Computed values

At the r2SCAN meta-GGA level, a Ga atom (bonded to 4 O at 1.84 to 1.88 Å) in amorphous InGaZnO4 of low density (5.24 g/cm³) (defect-free, quenched sample 2) (remark: such values missed their lab check; a learned potential made the glass) shows a C_Q(⁷¹Ga) of 18.2 MHz and an EFG asymmetry parameter η of 0.74. According to HSE06 on r2SCAN geometries, a Ga atom (bonded to 4 O; 3.97 Å from the defect) at interstitial H (charge +1; as a hydroxyl; nearest metals Zn at 2.4 Å, Zn at 2.5 Å, In at 2.6 Å, Zn at 2.7 Å and Zn at 3.0 Å) in amorphous multicomponent oxide with In, Ga and Zn cations in a mole ratio of 1:3:2 (remark: such values missed their lab check; a learned potential made the glass; the sign means little, as η is near 1) has a C_Q(⁷¹Ga) of -18.1 MHz. At the HSE06 on r2SCAN geometries level, a Ga atom (bonded to 4 O; 2.58 Å from the defect) at an O vacancy holding one H (charge +1; as H on metal; the missing O was bonded to 3 Ga; nearest metals Ga at 1.7 Å, Ga at 2.5 Å, Ga at 2.6 Å, Ga at 3.6 Å and Ga at 3.6 Å) in amorphous Ga2O3 (remark: such values missed their lab check; a learned potential made the glass; includes a lasting rearrangement of the glass) shows a C_Q(⁷¹Ga) of 18.1 MHz.